Computed values

Calculations on gaseous Nb(SH)3 (name: tris(sulfanyl)niobium) with ωB97M-V//ωB97X-D3(BJ) yield a Nb 4d share of the orbital emptied by vertical ionization of 80 %, a Nb 5s share of the orbital emptied by vertical ionization of 11 % and a root-mean-square radius of the orbital emptied by vertical ionization of 1.4 Å.
Calculations on gaseous Nb(SiH3)Cl4 (name: tetrachloro(silyl)niobium) with ωB97M-V//ωB97X-D3(BJ) yield a Nb 4d share of the orbital emptied by vertical ionization of 31 %, a Si 3p share of the orbital emptied by vertical ionization of 27 %, a Cl 3p share of the orbital emptied by vertical ionization of 27 %, a H 1s share of the orbital emptied by vertical ionization of 6 %, a share of the orbital emptied by vertical ionization that lies outside the free atoms' occupied shells of 4 % and a root-mean-square radius of the orbital emptied by vertical ionization of 2.0 Å.
Calculations on gaseous Nb(NtBu)(NEt2) (name: (tert-butylimido)(diethylamido)niobium) with ωB97M-V//ωB97X-D3(BJ) (remark: a ground state's spin is unsure) yield a Nb 4d share of the orbital emptied by vertical ionization of 47 %, a Nb 5s share of the orbital emptied by vertical ionization of 45 % and a root-mean-square radius of the orbital emptied by vertical ionization of 1.8 Å.
Calculations on gaseous Nb(OH)3 (name: trihydroxoniobium) with ωB97M-V//ωB97X-D3(BJ) (remark: a ground state's spin is unsure) yield a Nb 4d share of the orbital emptied by vertical ionization of 68 %, a Nb 5s share of the orbital emptied by vertical ionization of 27 % and a root-mean-square radius of the orbital emptied by vertical ionization of 1.5 Å.
Calculations on gaseous Nb(NEt2)3 (name: tris(diethylamido)niobium) with ωB97M-V//ωB97X-D3(BJ) yield a Nb 4d share of the orbital emptied by vertical ionization of 78 %, a N 2p share of the orbital emptied by vertical ionization of 7 %, a Nb 5s share of the orbital emptied by vertical ionization of 7 % and a root-mean-square radius of the orbital emptied by vertical ionization of 1.6 Å.
Calculations on gaseous Nb(NtBu)(OH) (name: (tert-butylimido)(hydroxo)niobium) with ωB97M-V//ωB97X-D3(BJ) (remark: a ground state's spin is unsure) yield a Nb 4d share of the orbital emptied by vertical ionization of 81 %, a O 2p share of the orbital emptied by vertical ionization of 6 %, a N 2p share of the orbital emptied by vertical ionization of 5 %, a share of the orbital emptied by vertical ionization that lies outside the free atoms' occupied shells of 8 % and a root-mean-square radius of the orbital emptied by vertical ionization of 1.4 Å.
Calculations on gaseous NbOCl2 (name: dichlorooxoniobium) with ωB97M-V//ωB97X-D3(BJ) yield a Nb 4d share of the orbital emptied by vertical ionization of 70 %, a Nb 5s share of the orbital emptied by vertical ionization of 17 %, a Cl 3p share of the orbital emptied by vertical ionization of 5 %, a share of the orbital emptied by vertical ionization that lies outside the free atoms' occupied shells of 5 % and a root-mean-square radius of the orbital emptied by vertical ionization of 1.4 Å.
With ωB97M-V//ωB97X-D3(BJ), we obtain for gaseous NbCl (name: niobium monochloride) a Nb 4d share of the orbital emptied by vertical ionization of 81 %, a Cl 3p share of the orbital emptied by vertical ionization of 13 %, a share of the orbital emptied by vertical ionization that lies outside the free atoms' occupied shells of 6 % and a root-mean-square radius of the orbital emptied by vertical ionization of 1.5 Å.
With ωB97M-V//ωB97X-D3(BJ), we obtain for gaseous NbFCl2 (name: dichlorofluoroniobium) a Nb 4d share of the orbital emptied by vertical ionization of 73 %, a Cl 3p share of the orbital emptied by vertical ionization of 22 %, a share of the orbital emptied by vertical ionization that lies outside the free atoms' occupied shells of 5 % and a root-mean-square radius of the orbital emptied by vertical ionization of 1.5 Å.
Calculations on gaseous NbS2 (name: niobium disulfide) with ωB97M-V//ωB97X-D3(BJ) yield a Nb 4d share of the orbital emptied by vertical ionization of 67 %, a Nb 5s share of the orbital emptied by vertical ionization of 22 %, a S 3p share of the orbital emptied by vertical ionization of 7 % and a root-mean-square radius of the orbital emptied by vertical ionization of 1.5 Å.
With ωB97M-V//ωB97X-D3(BJ), we obtain for gaseous NbBr4 (name: niobium tetrabromide) a Nb 4d share of the orbital emptied by vertical ionization of 64 %, a Br 4p share of the orbital emptied by vertical ionization of 31 %, a share of the orbital emptied by vertical ionization that lies outside the free atoms' occupied shells of 5 % and a root-mean-square radius of the orbital emptied by vertical ionization of 1.8 Å.